Calculated properties

r2SCAN on r2SCAN+rVV10 geometries predicts that a freestanding HfO2 membrane with (100) faces and 6 cation layers, derived from the polar oIII polymorph (Pca2_1) (polar axis along c, 1×2 supercell, clean surfaces, 2 Nd substituting for Hf in the outermost cation layer, 1 O vacancy, both per 51 Å² supercell) (remark: not checked against measurements; the doped film is only metastable; includes a lasting rearrangement of the host) has a neodymium dissolution energy (hexagonal Nd2O3 in, monoclinic HfO2 out) of -0.186 eV per Nd and a change in vacuum-level offset upon doping (face nearer the dopants minus far face) of -1.01 eV.